We ran optB88-vdW//rev-vdW-DF2 on CH2CHCCH adspecies on the Al termination of Ni2Al3(10-11) (remark: the same calculation in rev-vdW-DF2 missed its lab check on binding energies) and found that its harmonic-oscillator adsorption free energy at 10 Pa, 200 °C is -2.19 eV, its harmonic-oscillator adsorption free energy at 10 Pa, 300 °C is -1.89 eV and its harmonic-oscillator adsorption free energy at 10 Pa, 400 °C is -1.58 eV. When AlI3 adsorbed on Al/Cu-terminated θ-CuAl2(101) is calculated with optB88-vdW//rev-vdW-DF2 (remark: the same calculation in rev-vdW-DF2 missed its lab check on binding energies), the harmonic-oscillator adsorption free energy at 10 Pa, 200 °C is -0.66 eV, the harmonic-oscillator adsorption free energy at 10 Pa, 300 °C is -0.40 eV and the harmonic-oscillator adsorption free energy at 10 Pa, 400 °C is -0.14 eV.